formula & symmetry & system & theory & remark & aluminum-27 nuclear quadrupole coupling eQV_zz/h [MHz] & net unpaired spin inside the atomic Voronoi polyhedron [electrons] \\
\hline
wurtzite AlN & P6₃mc & defect pair of zirconium incorporated on the aluminum sublattice and germanium incorporated on the aluminum sublattice (Zr_Al–Ge_Al), charge +1, spin 1/2, about Cs symmetry, nucleus: Al with 4 N at 1.87 to 1.92 Å, 2.94 Å from the atom with the most spin, mean of 2 alike & DD-PBE0 on HSE06 geometries & this charge is never the stable one & -4.52 & 0.013 \\